First-principles data

According to EAM (force field), orthorhombic Fe2NiPt [Pmmm, orthorhombic] has a compression modulus of 167 GPa.
At the SevenNet-0 (machine-learned potential) level, rhombohedral ScInGaAlO6 [R3, rhombohedral] (1/1 SL) shows a compression modulus of 164 GPa.
According to r2SCAN+D3(BJ), trigonal GeSSe [P3m1, trigonal] has a compression modulus of 39 GPa.
According to PET-OMat-S (machine-learned potential), trigonal NiPd [P-3m1, trigonal] (2/2 SL) has a compression modulus of 176 GPa.
According to rev-vdW-DF2, TaWSe2S2 [P-6m2] (2 + 2 superlattice) has a compression modulus of 53 GPa.
According to DFT (LDA), rutile TiO2 [P42/mnm] has a compression modulus of 252 GPa. In the lab, TiO2 (P42/mnm) shows a bulk modulus of 217.1 GPa (rutile, isotropic polycrystalline average).
According to SevenNet-l3i5 (machine-learned potential), orthorhombic TaNbW2Mo2 [Amm2, orthorhombic] (1/1 SL) has a compression modulus of 255 GPa.
At the MACE-MPA-0 (machine-learned potential) level, monoclinic CdHg2Zn3S6 [Cm, monoclinic] shows a compression modulus of 57 GPa.
According to DFT-PBEsol, antifluorite sodium selenide [Fm-3m, cubic] has a compression modulus of 26 GPa.
At the PET-MAD-S 1.6 (machine-learned potential) level, hexagonal V2GaP [P6_3/mmc, hexagonal] shows a compression modulus of 138 GPa.
According to PET-OMat-S (machine-learned potential), MgZnSe2 [Pca21] (2 + 2 superlattice) has a compression modulus of 49 GPa.
At the DFT-PBEsol level, CdMgO2 [P-4m2] shows a compression modulus of 112 GPa.